DFT results

[r2SCAN+rVV10] Rb2CoCrS4 (space group Fddd, No. 70): heat of formation = -1.03 eV/atom
[r2SCAN+rVV10] CdIBr (space group P3m1): heat of formation = -0.86 eV/atom
[r2SCAN] La3Zn2Si4 (space group C2/m, No. 12): heat of formation = -0.77 eV/atom
[r2SCAN] MnCo3P4 (space group Pm): heat of formation = -0.53 eV/atom
[r2SCAN] La4Ge2Sb (space group I-42d): heat of formation = -1.09 eV/atom
[r2SCAN] HfZr2Ni (space group Cmcm, No. 63): heat of formation = -0.23 eV/atom
[r2SCAN+rVV10] C14H10AgN5O3S2 (space group P2/c, No. 13): heat of formation = 0.01 eV/atom
[r2SCAN] La6Pt2Sn (space group Immm, No. 71): heat of formation = -0.79 eV/atom
[r2SCAN] BaSrCaWO6 (space group F-43m, No. 216): heat of formation = -3.03 eV/atom
[r2SCAN+rVV10] K2YAcSe4 (space group P2/m, No. 10): heat of formation = -2.06 eV/atom
[r2SCAN] Tm3B5O12 (space group Pmna, No. 53): heat of formation = -3.22 eV/atom
[r2SCAN] Ba3UO6 (space group P21/c, No. 14): heat of formation = -3.29 eV/atom; vs experimental value: Ba3UO6 (phase not stated): formation enthalpy -3210.4 kJ/mol, or -3.3274 eV/atom (298.15 K, solution calorimetry)